At the harmonic transition-state theory on rev-vdW-DF2 level, cyclo[C(CHC)CHCHCHCHCH](ads) + O(ads) → cyclo[C(CHC)CHCCHCHCH](ads) + OH(ads) on Ru(0001) (remark: this method missed its lab check on barriers) shows a log10 of the forward rate constant in s⁻¹ (200 °C, per site at unit coverages) of -4.4, a log10 of the forward rate constant in s⁻¹ (300 °C, per site at unit coverages) of -1.3, a log10 of the forward rate constant in s⁻¹ (400 °C, per site at unit coverages) of 0.8 and a log10 of the backward rate constant in s⁻¹ (300 °C, per site at unit coverages) of 6.9.
At the ωB97M-V/C-PCM//B3LYP-D4 level, the aqueous etch step in which H2O, aided by ethylenediamine (en), breaks the Si-O bond of the SiO<sub>2</sub> model cluster Si(OH)<sub>3</sub>-OSiH<sub>3</sub> (3 further explicit waters, etchant at 1 mol/L, associative path) (remark: this method missed its lab check) shows a Gibbs energy barrier at 25 °C (largest rise from the reactants or any minimum reached first) of 53.4 kJ/mol and a log10 of the Eyring rate per bond in s⁻¹ (25 °C, 1 mol/L of etchant) of 3.4.
According to r2SCAN-D4 on a saddle from the learned potential OrbMol-v2, the oxidative addition reaction Ru(CO)<sub>4</sub> + H<sub>2</sub> → RuH<sub>2</sub>(CO)<sub>4</sub> in the gas phase (remark: not checked against measurements; DFT didn't confirm this saddle) has a transition-state electronic energy relative to the separated reactants (singlet path, step 1 of 2) of -7.5 kJ/mol and a transition-state electronic energy relative to the separated reactants (singlet path, step 2 of 2) of -54.5 kJ/mol.
At the ωB97M-V/SMD//B3LYP-D4 level, the first intermediate in the aqueous cleavage of the Ti-O bond of Ti(OH)2F-OTi(OH)3 (a cluster model of TiO2) by H2O2 (keeping its O-O bond) (3 further explicit waters, etchant at 1 mol/L, a path on which the metal first binds the new group; at this point: with the bond whole and a new group other than water on the metal) shows a Ti-O Wiberg bond order (bond to the leaving group) of 0.99, an intrinsic atomic orbital charge on the central Ti of 1.54 e and an intrinsic atomic orbital charge on the leaving O of -0.74 e.
At the optB88-vdW//rev-vdW-DF2 level, SiCl<sub>3</sub>* → SiCl<sub>2</sub>* + Cl* on Mo(111) (remark: not checked against measurements) shows a reaction energy (each species adsorbed separately) of -0.73 eV.
According to GGA-PBEsol, aluminum- and yttrium-doped Pca2_1 Hf<sub>0.5</sub>Zr<sub>0.5</sub>O<sub>2</sub> with the two dopants on 3.12% and 3.12% of the cation sites respectively and 1.56% of the O sites vacant for charge compensation (stress-free, one quasi-random Hf15Zr15AlYO63 cell, uniform polarization reversal through the tetragonal structure) (remark: the same calculation in r2SCAN+rVV10 missed its lab check; real films switch at far lower fields) has an intrinsic coercive field from the path's steepest slope (forward) of 9.8 MV/cm and an intrinsic coercive field from the path's steepest slope (backward) of 8.8 MV/cm.
At the harmonic transition-state theory on optB88-vdW//rev-vdW-DF2 level, the surface reaction SiI<sub>3</sub>CH<sub>3</sub>(a) → CH<sub>3</sub>(a) + SiI<sub>3</sub>(a) over Si-terminated PtSi(011) (axes b < a < c) (remark: the same calculation in rev-vdW-DF2 missed its lab check on barriers; a pose with a barely broken bond is lower; only an estimate, as no saddle converged; further bonds break past the saddle) shows a log10 of the backward rate constant in s⁻¹ (300 °C, per site at unit coverages) of -11.7.
According to ωB97M-V without VV10//ωB97X-D3(BJ), gaseous NiMe2 (name: dimethylnickel) (remark: a ground state's spin is unsure) has a dipole moment of 1.35 D.